Simulation summary

At the r²SCAN level, Be<sub>2</sub>PtZr in Cmcm (non-spin-polarized) shows a calculated band gap of 0.00 eV. According to r2SCANh, CaSn(BO3)2 in R-3 has an enthalpy of formation of -2.65 eV atom⁻¹.